Computed values

DFT-r2SCAN gives Pr2Ni2In (#127) a width of the energy range where the principal components of Re ε differ in sign of 0.00 eV and an avg. Im ε_inter for λ from 800 to 2500 nm of 43.
DFT-r2SCAN gives PdAu5In2 (Pbam) a ⟨q_Bader⟩(Pd) of -0.20 e, a ⟨q_Bader⟩(Au) of -0.32 e and a ⟨q_Bader⟩(In) of 0.90 e.
DFT-r2SCAN predicts that VAu7 (#225) has an interband ε_2 at 3 eV of 7.2 and an interband ε_2 at 5 eV of 5.7.
DFT-r2SCAN predicts that AgMnSe2 (#164) has an electric field gradient (EFG) V_zz at selenium nuclei of -3.81 ×10²¹ V/m² and a η of the EFG at Se of 0.00.
DFT-r2SCAN gives MnPt4Cu3 (#139) a modulus of rigidity (G) of 74.0 GPa, a Young's modulus of 198 GPa, a Poisson's ratio (μ) of 0.34, a calculated density of 15.5 g/cc, a bulk modulus (K) of 203 GPa and a universal anisotropy of 0.86.
DFT-r2SCAN predicts that BaCoRhAs2 (I-4m2) has an electric field gradient (EFG) V_zz at barium nuclei of -7.14 ×10²¹ V/m², a η of the EFG at Ba of 0.00, an abs(C_Q) for Ba of 40.7 MHz, a highest pure quadrupole resonance frequency of barium of 20.4 MHz, an electric field gradient (EFG) V_zz at cobalt nuclei of 0.67 ×10²¹ V/m² and a η of the EFG at Co of 0.16.
r²SCAN+rVV10 gives HgBeTe2 (I-42d) a bulk modulus (K) of 51.6 GPa.
r²SCAN+U+rVV10 predicts that Rb2KVCl6 (#12) has a net spin moment of 0.20 μB per atom.
DFT-r2SCAN predicts that Ca4YPd5 (P4/mmm) has a n(Y 4d) per atom summed over filled states of 2.1, a barycentre of the filled part of the Y 4d band referenced to the Fermi energy of -2.55 eV, a n(Pd 4d) per atom summed over filled states of 9.6 and a barycentre of the filled part of the Pd 4d band referenced to the Fermi energy of -2.86 eV.
DFT-r2SCAN predicts that Ta4V2Si5 (#72) has a volume-specific absorption cross-section σ_abs/V of a small sphere in H₂O (400–700 nm) of 13 μm²/μm³ and a volume-specific absorption cross-section σ_abs/V of a small sphere in H₂O (700–1350 nm) of 5.2 μm²/μm³.
r²SCAN+U gives Mn2CrO4 (C2/c) a Mn–O nearest-neighbor distance of 1.91 Å and a Cr–O nearest-neighbor distance of 1.99 Å.
DFT-r2SCAN predicts that PdAu4Zn (#12) has a DOS at E_F of 0.24 per eV per atom.